thermal ALD cycle WCl6 / purge / (CH3)2NNH2 / purge for W on W(110), doses: 10 Pa for 2 s then 100 Pa for 10 s, with 5 s purges
functional: a mean-field microkinetic model on RPBE//rev-vdW-DF2 (worse than guessing on published processes)
remark: this model missed its lab check; saturation is unsure, as dense layers rebuild the surface; etching, with solid C favoured; that may be false, as this functional puts deposition too far uphill; etching may be this functional's error
net W growth per cycle (400 °C): -0.18 atoms/nm²